## NbMoSe4 in P-6m2, neutral Se vacancy (next to 3 Nb), 24-atom cell
PBE+D3(BJ) results
mean outward shift of the defect site's first shell of neighbours: 0.156 Å
largest shift of a host atom: 0.287 Å

## HfZrCN in R-3m, #166, neutral C-on-N antisite defect (CN) (next to 6 Hf), supercell size: 32 atoms
DFT-PBEsol results
mean outward shift of the defect site's first shell of neighbours: -0.011 Å
largest shift of a host atom: 0.020 Å

## HfZrTiN$_{3}$ in I4mm, #107, neutral Hf vacancy (VHf), supercell size: 30 atoms
DFT-PBEsol results
mean outward shift of the defect site's first shell of neighbours: 0.100 Å
largest shift of a host atom: 0.162 Å

## In$_{3}$AlP$_{3}$As in R3m, #160, neutral P vacancy (VP), supercell size: 32 atoms
DFT-PBE results
mean outward shift of the defect site's first shell of neighbours: -0.151 Å
largest shift of a host atom: 0.473 Å

## VW$_{4}$Ge$_{3}$Si$_{7}$ in Cm, #8, neutral W vacancy ($\mathrm{Vac_{W}}$) (site 3 of 4), supercell size: 30 atoms
DFT-PBEsol results
mean outward shift of the defect site's first shell of neighbours: -0.066 Å
largest shift of a host atom: 0.168 Å

## Ba$_{2}$BiSb$_{2}$ in C2/m, #12, neutral Sb vacancy (VSb), supercell size: 25 atoms
DFT-PBEsol results
mean outward shift of the defect site's first shell of neighbours: -0.083 Å
largest shift of a host atom: 0.506 Å

## CrPS$_{4}$ in C2/m, #12, neutral P-on-Cr antisite defect (PCr), supercell size: 36 atoms
r2SCAN+rVV10 results
mean outward shift of the defect site's first shell of neighbours: 0.051 Å
largest shift of a host atom: 0.116 Å

## CdHgTe2 in R3m, neutral Hg-on-Te antisite (next to 1 Cd and 3 Hg), 28-atom cell
DFT-PBEsol results
mean outward shift of the defect site's first shell of neighbours: 0.060 Å
largest shift of a host atom: 0.261 Å